Relaxed structures from a DFT study of interstitial H near the interface of pseudomorphic Ge on Si(001)

They can include metastable forms and reference structures, such as a clean host or a free molecule. Learned potentials proposed many of the starting structures, and made any amorphous part.

A periodic cell (Ge120HSi120, charge +1), relaxed in r2SCAN:
241
Lattice="12.174 0 0 0 12.174 0 0 0 33.8162" pbc="T T T"
Ge 7.908 0.603 0.719
Ge 11.56 1.82 0.719
Ge 3.038 3.038 0.719
Ge 6.69 4.256 0.718
Ge 10.343 5.473 0.719
Ge 1.821 6.69 0.719
Ge 5.473 7.908 0.72
Ge 9.125 9.125 0.719
Ge 0.603 10.341 0.719
Ge 4.256 11.56 0.72
Ge 3.645 1.211 2.18
Ge 7.296 2.429 2.178
Ge 10.95 3.646 2.179
Ge 2.428 4.863 2.18
Ge 6.081 6.081 2.181
Ge 9.732 7.298 2.18
Ge 1.211 8.515 2.181
Ge 4.862 9.733 2.181
Ge 8.514 10.95 2.18
Ge 12.165 12.166 2.178
Ge 1.817 0.599 3.631
Ge 5.471 1.82 3.634
Ge 9.121 3.039 3.631
Ge 0.601 4.254 3.634
Ge 4.254 5.472 3.634
Ge 7.906 6.689 3.635
Ge 11.557 7.906 3.633
Ge 3.036 9.124 3.636
Ge 6.688 10.342 3.635
Ge 10.339 11.559 3.634
Ge 9.725 1.213 5.087
Ge 1.206 2.423 5.087
Ge 4.862 3.646 5.092
Ge 8.514 4.863 5.093
Ge 12.164 6.079 5.091
Ge 3.643 7.296 5.092
Ge 7.296 8.515 5.092
Ge 10.947 9.732 5.09
Ge 2.424 10.95 5.092
Ge 6.077 12.168 5.092
Ge 7.902 0.604 6.548
Ge 11.548 1.824 6.542
Ge 3.033 3.029 6.54
Ge 6.688 4.254 6.548
Ge 1.816 6.687 6.547
Ge 5.469 7.903 6.547
Ge 9.122 9.123 6.548
Ge 0.596 10.342 6.547
Ge 4.25 11.56 6.548
Ge 10.34 5.47 6.551
Ge 3.644 1.211 8.008
Ge 7.296 2.429 8.008
Ge 10.946 3.645 8.01
Ge 2.415 4.85 7.995
Ge 6.08 6.08 8.007
Ge 9.73 7.298 8.008
Ge 1.202 8.513 8.003
Ge 4.855 9.73 8.001
Ge 8.515 10.951 8.003
Ge 12.149 12.171 7.996
Ge 1.796 0.618 9.443
Ge 4.245 5.445 9.442
Ge 5.47 1.824 9.468
Ge 9.12 3.037 9.468
Ge 0.598 4.252 9.468
Ge 7.907 6.684 9.466
Ge 11.555 7.905 9.467
Ge 3.03 9.121 9.457
Ge 6.684 10.34 9.452
Ge 10.333 11.56 9.467
Ge 9.732 1.213 10.928
Ge 1.208 2.429 10.931
Ge 4.862 3.646 10.932
Ge 8.515 4.862 10.93
Ge 12.159 6.077 10.926
Ge 3.611 7.264 10.888
Ge 7.301 8.523 10.913
Ge 10.94 9.732 10.924
Ge 2.382 10.956 10.889
Ge 6.091 12.164 10.914
Ge 5.468 7.829 12.32
Ge 4.207 11.621 12.321
Ge 7.898 0.622 12.389
Ge 11.557 1.824 12.391
Ge 3.037 3.038 12.39
Ge 6.69 4.258 12.389
Ge 10.34 5.465 12.39
Ge 1.81 6.678 12.387
Ge 9.122 9.105 12.388
Ge 0.588 10.343 12.388
Ge 4.533 9.623 13.604
Ge 0.017 0.006 13.849
Ge 1.171 8.501 13.841
Ge 8.594 10.978 13.819
Ge 3.65 1.221 13.864
Ge 7.31 2.443 13.858
Ge 10.955 3.647 13.856
Ge 2.423 4.86 13.853
Ge 6.074 6.073 13.865
Ge 9.731 7.288 13.852
H 5.778 10.037 14.583
Ge 1.828 0.616 15.318
Ge 5.485 1.832 15.306
Ge 9.135 3.044 15.318
Ge 0.604 4.256 15.316
Ge 4.248 5.462 15.313
Ge 7.91 6.682 15.307
Ge 11.542 7.898 15.322
Ge 2.967 9.101 15.349
Ge 10.387 11.576 15.329
Ge 7.016 10.451 15.554
Ge 6.088 0.07 16.847
Ge 9.746 1.224 16.788
Ge 1.218 2.437 16.785
Ge 4.868 3.646 16.785
Ge 8.522 4.865 16.785
Ge 0.001 6.079 16.784
Ge 3.659 7.282 16.785
Ge 7.348 8.46 16.847
Ge 10.967 9.734 16.786
Ge 2.434 10.971 16.785
Si 7.941 0.634 18.226
Si 11.572 1.825 18.192
Si 3.044 3.04 18.189
Si 6.696 4.259 18.188
Si 10.351 5.474 18.19
Si 1.826 6.691 18.191
Si 5.47 7.912 18.202
Si 9.169 9.121 18.226
Si 0.616 10.344 18.194
Si 4.258 11.556 18.203
Si 3.652 1.217 19.549
Si 10.96 3.651 19.548
Si 2.438 4.866 19.547
Si 6.089 6.081 19.548
Si 1.225 8.517 19.547
Si 0.003 12.172 19.547
Si 7.313 2.453 19.568
Si 9.76 7.289 19.568
Si 4.874 9.737 19.558
Si 8.529 10.956 19.558
Si 1.827 0.605 20.91
Si 5.48 1.824 20.91
Si 9.141 3.051 20.92
Si 0.613 4.259 20.908
Si 4.262 5.475 20.909
Si 7.916 6.693 20.91
Si 11.581 7.908 20.92
Si 3.045 9.126 20.913
Si 6.702 10.346 20.914
Si 10.356 11.564 20.914
Si 6.089 -0.001 22.271
Si 9.743 1.216 22.272
Si 1.219 2.433 22.268
Si 4.87 3.649 22.27
Si 8.526 4.872 22.277
Si 0.009 6.081 22.276
Si 3.656 7.3 22.27
Si 7.308 8.518 22.271
Si 10.962 9.736 22.272
Si 2.437 10.954 22.27
Si 7.916 0.607 23.628
Si 11.569 1.824 23.63
Si 3.045 3.04 23.628
Si 6.697 4.258 23.629
Si 10.353 5.479 23.632
Si 1.833 6.691 23.633
Si 5.481 7.91 23.628
Si 9.134 9.127 23.629
Si 0.612 10.345 23.631
Si 4.263 11.562 23.628
Si 3.653 1.214 24.987
Si 7.305 2.432 24.988
Si 10.958 3.65 24.988
Si 2.438 4.865 24.99
Si 6.088 6.083 24.988
Si 9.742 7.303 24.99
Si 1.22 8.518 24.989
Si 4.871 9.736 24.987
Si 8.523 10.953 24.987
Si 0.002 12.171 24.988
Si 1.827 0.606 26.346
Si 5.479 1.822 26.346
Si 9.131 3.04 26.346
Si 0.61 4.258 26.347
Si 4.263 5.474 26.348
Si 7.914 6.692 26.346
Si 11.567 7.911 26.348
Si 3.045 9.127 26.346
Si 6.697 10.344 26.345
Si 10.349 11.562 26.346
Si 9.738 1.213 27.705
Si 1.217 2.431 27.705
Si 4.87 3.647 27.706
Si 8.521 4.866 27.705
Si -0.001 6.083 27.705
Si 3.652 7.3 27.705
Si 7.304 8.518 27.704
Si 10.956 9.736 27.705
Si 2.435 10.953 27.705
Si 6.086 12.17 27.704
Si 7.912 0.604 29.063
Si 11.564 1.822 29.063
Si 3.043 3.039 29.063
Si 6.695 4.256 29.063
Si 10.347 5.474 29.063
Si 1.825 6.692 29.063
Si 5.477 7.909 29.063
Si 9.129 9.126 29.063
Si 0.608 10.344 29.063
Si 4.26 11.561 29.063
Si 3.65 1.213 30.422
Si 7.302 2.43 30.422
Si 10.954 3.648 30.422
Si 2.432 4.865 30.422
Si 6.084 6.082 30.421
Si 9.736 7.3 30.421
Si 1.215 8.517 30.422
Si 4.867 9.734 30.422
Si 8.519 10.952 30.421
Si 12.171 12.169 30.422
Si 1.823 0.604 31.781
Si 5.475 1.821 31.781
Si 9.127 3.038 31.781
Si 0.606 4.256 31.781
Si 4.258 5.474 31.781
Si 7.91 6.691 31.781
Si 11.562 7.908 31.78
Si 3.04 9.126 31.781
Si 6.692 10.343 31.781
Si 10.345 11.56 31.781
Si 9.734 1.212 33.134
Si 1.213 2.429 33.134
Si 4.864 3.647 33.134
Si 8.517 4.864 33.134
Si 12.169 6.082 33.134
Si 3.648 7.299 33.135
Si 7.299 8.516 33.135
Si 10.951 9.733 33.134
Si 2.43 10.951 33.135
Si 6.082 12.168 33.134

A periodic cell (Ge120HSi120, charge +1), relaxed in r2SCAN:
241
Lattice="12.174 0 0 0 12.174 0 0 0 33.8162" pbc="T T T"
Ge 7.913 0.608 0.714
Ge 11.565 1.826 0.715
Ge 3.043 3.044 0.714
Ge 6.696 4.261 0.714
Ge 10.348 5.478 0.714
Ge 1.826 6.696 0.715
Ge 5.478 7.913 0.714
Ge 9.131 9.13 0.714
Ge 0.609 10.347 0.714
Ge 4.261 11.565 0.715
Ge 12.172 -0.001 2.175
Ge 3.649 1.217 2.175
Ge 7.302 2.434 2.175
Ge 10.955 3.651 2.175
Ge 2.433 4.869 2.176
Ge 6.085 6.086 2.175
Ge 9.737 7.302 2.175
Ge 1.215 8.521 2.176
Ge 4.868 9.738 2.175
Ge 8.52 10.955 2.175
Ge 1.824 0.607 3.629
Ge 5.475 1.826 3.628
Ge 9.128 3.042 3.629
Ge 0.607 4.26 3.63
Ge 4.258 5.477 3.63
Ge 7.91 6.694 3.629
Ge 11.562 7.91 3.628
Ge 3.041 9.13 3.63
Ge 6.693 10.347 3.629
Ge 10.345 11.564 3.629
Ge 6.081 -0.001 5.084
Ge 9.736 1.215 5.086
Ge 1.213 2.433 5.087
Ge 4.866 3.651 5.087
Ge 8.517 4.867 5.086
Ge 12.17 6.085 5.088
Ge 3.648 7.303 5.088
Ge 7.299 8.52 5.086
Ge 10.95 9.735 5.084
Ge 2.431 10.955 5.087
Ge 7.906 0.609 6.539
Ge 11.561 1.823 6.543
Ge 3.039 3.041 6.542
Ge 6.691 4.259 6.544
Ge 10.342 5.475 6.542
Ge 1.821 6.694 6.544
Ge 5.473 7.911 6.543
Ge 9.124 9.129 6.542
Ge 0.602 10.342 6.538
Ge 4.257 11.564 6.543
Ge 3.648 1.216 8.001
Ge 7.3 2.432 8.002
Ge 10.948 3.649 8
Ge 2.428 4.866 8
Ge 6.081 6.085 8.001
Ge 9.731 7.301 7.998
Ge 1.209 8.52 8.001
Ge 4.863 9.737 8.001
Ge 8.509 10.957 7.995
Ge 12.165 12.166 7.996
Ge 1.819 0.597 9.448
Ge 10.332 11.569 9.449
Ge 5.474 1.824 9.459
Ge 9.125 3.04 9.461
Ge 0.6 4.257 9.455
Ge 4.255 5.472 9.456
Ge 7.907 6.692 9.457
Ge 11.555 7.911 9.455
Ge 3.036 9.13 9.456
Ge 6.687 10.348 9.457
Ge 9.731 1.214 10.921
Ge 1.199 2.418 10.901
Ge 4.867 3.65 10.917
Ge 8.516 4.868 10.918
Ge 12.16 6.083 10.912
Ge 3.641 7.3 10.909
Ge 7.301 8.521 10.913
Ge 10.932 9.741 10.902
Ge 2.431 10.955 10.918
Ge 6.082 12.172 10.918
Ge 3.031 3.01 12.348
Ge 0.579 10.365 12.348
Ge 7.905 0.607 12.379
Ge 11.559 1.822 12.377
Ge 6.694 4.256 12.379
Ge 10.34 5.476 12.377
Ge 1.815 6.691 12.364
Ge 5.469 7.909 12.361
Ge 9.119 9.131 12.377
Ge 4.257 11.566 12.38
Ge 3.648 1.215 13.843
Ge 7.301 2.432 13.841
Ge 10.943 3.647 13.835
Ge 2.393 4.828 13.791
Ge 6.088 6.096 13.825
Ge 9.723 7.302 13.834
Ge 1.161 8.527 13.791
Ge 4.88 9.731 13.827
Ge 8.516 10.956 13.84
Ge 12.168 12.173 13.84
Ge 4.252 5.388 15.222
Ge 2.985 9.197 15.222
Ge 1.823 0.607 15.298
Ge 5.477 1.828 15.298
Ge 9.126 3.035 15.298
Ge 0.595 4.244 15.293
Ge 7.907 6.682 15.303
Ge 11.546 7.916 15.295
Ge 6.688 10.36 15.303
Ge 10.343 11.568 15.299
Ge 3.28 7.18 16.483
Ge 12.132 6.071 16.748
Ge 7.384 8.549 16.75
Ge 6.097 0.012 16.769
Ge 9.743 1.218 16.768
Ge 1.212 2.429 16.765
Ge 4.865 3.643 16.78
Ge 8.519 4.859 16.764
Ge 10.981 9.752 16.762
Ge 2.44 10.966 16.779
H 4.612 7.627 17.388
Si 7.922 0.613 18.176
Si 11.566 1.826 18.175
Si 3.037 3.034 18.172
Si 6.701 4.256 18.169
Si 10.331 5.47 18.18
Si 1.752 6.67 18.21
Si 9.18 9.149 18.188
Si 0.618 10.358 18.176
Si 4.276 11.576 18.168
Si 5.753 8.005 18.377
Si 0.006 0.007 19.535
Si 3.656 1.217 19.536
Si 7.309 2.435 19.535
Si 10.962 3.65 19.534
Si 2.444 4.854 19.537
Si 9.756 7.306 19.536
Si 1.221 8.539 19.537
Si 8.536 10.968 19.538
Si 6.128 6.045 19.588
Si 4.88 9.798 19.589
Si 1.831 0.61 20.897
Si 5.484 1.829 20.896
Si 9.137 3.045 20.897
Si 0.612 4.261 20.9
Si 4.259 5.482 20.908
Si 7.951 6.696 20.928
Si 11.577 7.914 20.905
Si 3.047 9.127 20.909
Si 6.728 10.372 20.928
Si 10.359 11.571 20.901
Si 6.098 0.019 22.276
Si 9.747 1.222 22.261
Si 1.225 2.436 22.26
Si 4.875 3.652 22.261
Si 8.543 4.862 22.275
Si 0.011 6.087 22.262
Si 3.66 7.307 22.27
Si 7.316 8.526 22.272
Si 10.964 9.743 22.26
Si 2.439 10.961 22.261
Si 7.926 0.619 23.629
Si 11.573 1.829 23.62
Si 3.049 3.045 23.621
Si 6.703 4.263 23.621
Si 10.364 5.479 23.629
Si 1.832 6.696 23.625
Si 5.487 7.916 23.625
Si 9.143 9.134 23.627
Si 0.615 10.35 23.622
Si 4.267 11.568 23.621
Si 0.006 0.003 24.98
Si 3.657 1.219 24.981
Si 7.312 2.441 24.986
Si 10.968 3.652 24.986
Si 2.442 4.87 24.982
Si 6.094 6.088 24.982
Si 9.748 7.306 24.984
Si 1.223 8.524 24.982
Si 4.875 9.743 24.982
Si 8.529 10.961 24.983
Si 1.831 0.611 26.34
Si 5.484 1.828 26.34
Si 9.138 3.048 26.343
Si 0.618 4.262 26.343
Si 4.268 5.48 26.34
Si 7.92 6.697 26.34
Si 11.573 7.915 26.342
Si 3.049 9.132 26.34
Si 6.702 10.35 26.34
Si 10.355 11.568 26.341
Si 6.091 0.002 27.699
Si 9.744 1.22 27.7
Si 1.223 2.435 27.701
Si 4.874 3.653 27.699
Si 8.527 4.872 27.701
Si 0.006 6.088 27.7
Si 3.657 7.306 27.699
Si 7.309 8.523 27.698
Si 10.962 9.741 27.7
Si 2.439 10.958 27.698
Si 7.917 0.61 29.057
Si 11.569 1.828 29.058
Si 3.049 3.044 29.059
Si 6.7 4.262 29.058
Si 10.353 5.481 29.059
Si 1.831 6.697 29.058
Si 5.483 7.914 29.057
Si 9.135 9.132 29.057
Si 0.613 10.349 29.058
Si 4.265 11.566 29.057
Si 0.003 0.001 30.417
Si 3.655 1.218 30.417
Si 7.307 2.435 30.416
Si 10.959 3.653 30.417
Si 2.438 4.87 30.417
Si 6.09 6.088 30.416
Si 9.742 7.306 30.417
Si 1.22 8.523 30.416
Si 4.872 9.74 30.416
Si 8.524 10.957 30.416
Si 1.828 0.609 31.776
Si 5.481 1.826 31.776
Si 9.133 3.044 31.775
Si 0.611 4.262 31.776
Si 4.263 5.479 31.776
Si 7.915 6.696 31.775
Si 11.568 7.914 31.776
Si 3.046 9.131 31.776
Si 6.698 10.348 31.775
Si 10.35 11.566 31.776
Si 6.088 0 33.129
Si 9.74 1.217 33.13
Si 1.218 2.435 33.129
Si 4.87 3.652 33.129
Si 8.522 4.869 33.129
Si 0.001 6.087 33.13
Si 3.653 7.304 33.129
Si 7.305 8.522 33.129
Si 10.957 9.739 33.13
Si 2.436 10.957 33.13

A periodic cell (Ge120HSi120, net moment 1 μB), relaxed in r2SCAN:
241
Lattice="12.174 0 0 0 12.174 0 0 0 33.8162" pbc="T T T"
Ge 7.911 0.61 0.717
Ge 11.563 1.828 0.716
Ge 3.041 3.046 0.717
Ge 6.693 4.263 0.716
Ge 10.345 5.479 0.717
Ge 1.824 6.697 0.716
Ge 5.476 7.915 0.716
Ge 9.128 9.132 0.716
Ge 0.607 10.349 0.716
Ge 4.259 11.567 0.716
Ge 12.17 0.001 2.179
Ge 3.647 1.219 2.178
Ge 7.299 2.436 2.178
Ge 10.951 3.653 2.18
Ge 2.43 4.871 2.179
Ge 6.082 6.088 2.179
Ge 9.734 7.305 2.178
Ge 1.213 8.522 2.179
Ge 4.865 9.74 2.179
Ge 8.517 10.957 2.179
Ge 1.821 0.609 3.634
Ge 5.472 1.828 3.634
Ge 9.124 3.044 3.635
Ge 0.603 4.262 3.635
Ge 4.256 5.48 3.635
Ge 7.908 6.697 3.634
Ge 11.56 7.913 3.634
Ge 3.038 9.131 3.634
Ge 6.69 10.348 3.634
Ge 10.342 11.566 3.634
Ge 6.078 0 5.091
Ge 9.73 1.216 5.093
Ge 1.211 2.435 5.093
Ge 4.863 3.653 5.094
Ge 8.515 4.871 5.093
Ge 12.166 6.087 5.096
Ge 3.645 7.305 5.095
Ge 7.296 8.522 5.094
Ge 10.949 9.738 5.093
Ge 2.427 10.956 5.093
Ge 7.902 0.607 6.55
Ge 11.556 1.826 6.548
Ge 3.035 3.044 6.551
Ge 6.689 4.264 6.55
Ge 10.338 5.479 6.553
Ge 1.819 6.696 6.552
Ge 5.47 7.913 6.553
Ge 9.123 9.13 6.551
Ge 0.6 10.345 6.55
Ge 4.253 11.564 6.55
Ge 3.642 1.216 8.008
Ge 7.296 2.436 8.007
Ge 10.948 3.65 8.009
Ge 2.426 4.869 8.012
Ge 6.078 6.088 8.013
Ge 9.727 7.305 8.014
Ge 1.207 8.521 8.012
Ge 4.859 9.739 8.012
Ge 8.505 10.954 8.01
Ge 12.158 12.171 8.006
Ge 1.811 0.604 9.459
Ge 5.47 1.827 9.461
Ge 9.122 3.041 9.466
Ge 0.597 4.261 9.468
Ge 4.251 5.478 9.47
Ge 7.9 6.699 9.475
Ge 11.554 7.912 9.47
Ge 3.032 9.13 9.471
Ge 6.683 10.342 9.475
Ge 10.33 11.567 9.464
Ge 6.08 0.005 10.922
Ge 9.726 1.215 10.931
Ge 1.203 2.428 10.92
Ge 4.863 3.65 10.925
Ge 8.517 4.867 10.923
Ge 12.163 6.086 10.93
Ge 3.646 7.305 10.931
Ge 7.282 8.517 10.945
Ge 10.934 9.74 10.921
Ge 2.422 10.96 10.925
Ge 7.902 0.604 12.391
Ge 11.554 1.828 12.386
Ge 3.032 3.031 12.372
Ge 6.693 4.259 12.378
Ge 10.336 5.479 12.388
Ge 1.816 6.697 12.384
Ge 5.456 7.908 12.412
Ge 9.115 9.129 12.393
Ge 0.584 10.36 12.372
Ge 4.254 11.571 12.374
Ge 12.155 0 13.848
Ge 3.642 1.216 13.843
Ge 7.292 2.434 13.845
Ge 10.935 3.65 13.848
Ge 2.398 4.846 13.827
Ge 1.163 8.525 13.825
Ge 4.824 9.751 13.85
Ge 6.057 6.058 13.855
Ge 9.707 7.296 13.852
Ge 8.496 10.949 13.856
Ge 1.814 0.615 15.299
Ge 5.471 1.816 15.303
Ge 9.114 3.042 15.307
Ge 0.586 4.26 15.302
Ge 4.218 5.415 15.287
Ge 7.881 6.693 15.314
Ge 11.537 7.908 15.303
Ge 2.965 9.162 15.281
Ge 6.666 10.33 15.312
Ge 10.331 11.562 15.307
H 5.058 7.803 15.726
Si 3.801 7.357 16.603
Ge 9.736 1.219 16.771
Ge 1.218 2.442 16.768
Ge 4.87 3.635 16.78
Ge 8.537 4.878 16.771
Ge 0.039 6.105 16.767
Ge 7.325 8.528 16.788
Ge 10.966 9.745 16.771
Ge 2.422 10.974 16.78
Ge 6.089 12.17 16.771
Si 1.918 6.733 18.11
Si 7.915 0.606 18.177
Si 11.567 1.829 18.172
Si 3.043 3.045 18.182
Si 6.709 4.257 18.175
Si 10.375 5.489 18.171
Ge 5.479 7.913 18.245
Si 9.151 9.139 18.181
Si 0.609 10.358 18.182
Si 4.26 11.576 18.176
Si 12.173 0.008 19.536
Si 3.651 1.222 19.537
Si 7.311 2.433 19.532
Si 10.968 3.66 19.527
Si 2.457 4.9 19.505
Si 9.756 7.308 19.53
Si 1.249 8.521 19.506
Si 8.529 10.96 19.536
Si 6.109 6.045 19.58
Si 4.857 9.786 19.579
Si 1.827 0.613 20.897
Si 5.483 1.828 20.895
Si 9.14 3.048 20.89
Si 0.627 4.279 20.874
Si 4.264 5.468 20.909
Si 7.938 6.693 20.905
Si 11.591 7.913 20.877
Si 3.037 9.144 20.911
Si 6.707 10.361 20.907
Si 10.351 11.572 20.898
Si 1.226 2.45 22.245
Si 0.013 6.092 22.248
Si 10.971 9.739 22.244
Si 6.096 0.011 22.264
Si 9.746 1.225 22.256
Si 4.871 3.646 22.265
Si 8.539 4.868 22.262
Si 3.661 7.309 22.255
Si 7.313 8.524 22.255
Si 2.429 10.966 22.267
Si 7.922 0.619 23.621
Si 11.574 1.837 23.61
Si 3.046 3.042 23.621
Si 6.704 4.263 23.615
Si 10.364 5.481 23.616
Si 1.835 6.699 23.614
Si 5.486 7.916 23.615
Si 9.143 9.133 23.608
Si 0.607 10.353 23.622
Si 4.265 11.57 23.617
Si 0.001 0.009 24.975
Si 3.654 1.218 24.98
Si 7.311 2.442 24.981
Si 10.967 3.656 24.978
Si 2.44 4.873 24.976
Si 6.093 6.09 24.974
Si 9.747 7.308 24.972
Si 1.222 8.524 24.976
Si 4.875 9.742 24.974
Si 8.53 10.959 24.971
Si 1.828 0.61 26.337
Si 5.482 1.83 26.336
Si 9.138 3.05 26.337
Si 0.616 4.264 26.338
Si 4.266 5.481 26.334
Si 7.92 6.699 26.332
Si 11.57 7.916 26.335
Si 3.048 9.133 26.334
Si 6.702 10.351 26.331
Si 10.351 11.572 26.335
Si 6.091 0.002 27.694
Si 9.741 1.222 27.696
Si 1.221 2.437 27.697
Si 4.872 3.655 27.696
Si 8.526 4.875 27.696
Si 0.003 6.09 27.696
Si 3.656 7.307 27.694
Si 7.308 8.525 27.693
Si 10.96 9.743 27.694
Si 2.437 10.957 27.696
Si 7.915 0.612 29.055
Si 11.567 1.829 29.055
Si 3.046 3.046 29.056
Si 6.699 4.264 29.054
Si 10.351 5.482 29.056
Si 1.829 6.699 29.055
Si 5.482 7.916 29.053
Si 9.133 9.134 29.053
Si 0.611 10.35 29.055
Si 4.264 11.567 29.053
Si 0.001 0.002 30.415
Si 3.654 1.219 30.415
Si 7.305 2.438 30.415
Si 10.957 3.654 30.415
Si 2.435 4.872 30.415
Si 6.088 6.09 30.414
Si 9.74 7.308 30.414
Si 1.218 8.523 30.415
Si 4.871 9.741 30.413
Si 8.523 10.959 30.414
Si 1.826 0.611 31.775
Si 5.478 1.828 31.775
Si 9.13 3.046 31.775
Si 0.608 4.263 31.775
Si 4.261 5.481 31.774
Si 7.913 6.698 31.774
Si 11.565 7.915 31.775
Si 3.044 9.133 31.774
Si 6.696 10.35 31.774
Si 10.348 11.567 31.775
Si 6.086 0.002 33.13
Si 9.737 1.219 33.13
Si 1.216 2.436 33.13
Si 4.867 3.654 33.13
Si 8.52 4.872 33.13
Si 12.172 6.088 33.13
Si 3.651 7.306 33.13
Si 7.303 8.524 33.13
Si 10.955 9.741 33.13
Si 2.433 10.958 33.13
